LiZrS2 [R-3m] by r²SCAN, for the best-conducting or the mean polarisation -> photon energy at which the imaginary part of the interband dielectric function reaches 1 (highest-conductivity polarization or polarization average) 2.57 eV, lowest plasmon energy ħω_p (highest-conductivity or averaged polarization) 1.85 eV
Hg4TaCl6 [No. 63] by r²SCAN+rVV10, for the best-conducting or the mean polarisation -> photon energy at which the imaginary part of the interband dielectric function reaches 1 (highest-conductivity polarization or polarization average) 3.09 eV, lowest plasmon energy ħω_p (highest-conductivity or averaged polarization) 2.85 eV
Sr2Cu3O5 [No. 71] by r²SCAN, for the best-conducting or the mean polarisation -> photon energy at which the imaginary part of the interband dielectric function reaches 1 (highest-conductivity polarization or polarization average) 0.58 eV, lowest plasmon energy ħω_p (highest-conductivity or averaged polarization) 2.84 eV
Sr2N [No. 166] by r²SCAN, for the best-conducting or the mean polarisation -> photon energy at which the imaginary part of the interband dielectric function reaches 1 (highest-conductivity polarization or polarization average) 1.57 eV, lowest plasmon energy ħω_p (highest-conductivity or averaged polarization) 1.28 eV